At the PBEsol level, the neutral point defect Vac_Te (site 4 of 5) in ordered Mg0.2Zn0.8Te (Cm, no. 8) (30-atom cell, from the pure elements) shows a formation energy of 2.97 eV.
At the r²SCAN+D3(BJ)-ATM level, a neutral Cu interstitial in YSc5In2N8 (R3m) (48-atom cell, from the pure elements) (remark: doubtful: it includes the strain energy of another functional's geometry) shows a formation energy of 4.74 eV.